{"compound": "A15 V3Au", "space_group": "Pm-3n", "system": "Lu substituting for Au, 12.5% Lu", "method": "r2SCAN+SOC", "density of states within about 0.4 eV of the Fermi level [states/eV per atom]": 1.278}
{"compound": "LaRuRhAs2", "space_group": "I-4m2", "system": "neutral H interstitial, 25-atom cell", "method": "SOGGA11", "density of states within about 0.4 eV of the Fermi level [states/eV per atom]": 0.561}
{"compound": "Sn4Ir3RhCa2", "space_group": "No. 21", "system": "substitutional lead on the tin site (site 2 of 3), substituted fraction x = 1/12", "method": "r²SCAN", "density of states within about 0.4 eV of the Fermi level [states/eV per atom]": 0.474}
{"compound": "Cu9SbAs2S12", "space_group": "No. 121", "system": "substitutional phosphorus on the arsenic site, substituted fraction x = 1/4", "method": "HSE", "density of states within about 0.4 eV of the Fermi level [states/eV per atom]": 0.004}
{"compound": "MnIn3Zn2S8", "space_group": "No. 166", "method": "r²SCAN", "density of states within about 0.4 eV of the Fermi level [states/eV per atom]": 0.143, "spin polarisation near the Fermi level [%]": 99.32, "largest spin moment on one atom [μB]": 3.975}
{"compound": "PdRuZr2", "space_group": "No. 123", "system": "neutral antisite zirconium on the palladium sublattice, supercell of 32 atoms", "method": "TASK", "density of states within about 0.4 eV of the Fermi level [states/eV per atom]": 0.767}
{"compound": "Cd2ZnPd3Y3", "space_group": "No. 38", "method": "optPBE-vdW", "density of states within about 0.4 eV of the Fermi level [states/eV per atom]": 0.673}
{"compound": "TiZrCSe", "space_group": "No. 187", "system": "neutral nitrogen in an interstitial position, supercell of 32 atoms", "method": "BLYP", "density of states within about 0.4 eV of the Fermi level [states/eV per atom]": 0.336}
{"compound": "NbIr2Cu", "space_group": "I4/mmm", "system": "Fe substituting for Cu, 20% Fe", "method": "GGA-PBEsol", "density of states within about 0.4 eV of the Fermi level [states/eV per atom]": 0.695, "spin polarisation near the Fermi level [%]": -7.06, "net spin moment of the cell [μB]": 2.655, "largest spin moment on one atom [μB]": 2.409}
{"compound": "NiHf4Ge", "space_group": "No. 97", "system": "neutral antisite hafnium on the nickel sublattice, supercell of 24 atoms", "method": "r²SCAN", "density of states within about 0.4 eV of the Fermi level [states/eV per atom]": 0.945}
{"compound": "Al2CuHf", "space_group": "No. 123", "system": "substitutional zirconium on the hafnium site, substituted fraction x = 1/8", "method": "r2SCAN+D3(BJ)", "density of states within about 0.4 eV of the Fermi level [states/eV per atom]": 0.347}
{"compound": "Ti2Ta2C3", "space_group": "P-1", "method": "HSE", "density of states within about 0.4 eV of the Fermi level [states/eV per atom]": 0.256}
{"compound": "Ni8Fe4Y", "space_group": "No. 12", "method": "r²SCAN", "density of states within about 0.4 eV of the Fermi level [states/eV per atom]": 0.788, "spin polarisation near the Fermi level [%]": -57.86, "largest spin moment on one atom [μB]": 2.900}
{"compound": "AuRu2Y5", "space_group": "No. 69", "system": "neutral antisite yttrium on the ruthenium sublattice (site 2 of 2), supercell of 32 atoms", "method": "HSE", "density of states within about 0.4 eV of the Fermi level [states/eV per atom]": 0.735}
{"compound": "NiKCs2F6", "space_group": "No. 225", "method": "OFR2", "density of states within about 0.4 eV of the Fermi level [states/eV per atom]": 0.279, "spin polarisation near the Fermi level [%]": 99.42, "largest spin moment on one atom [μB]": 0.837}
{"compound": "Zn2Rh2Sr", "space_group": "No. 69", "method": "HSE", "density of states within about 0.4 eV of the Fermi level [states/eV per atom]": 0.314}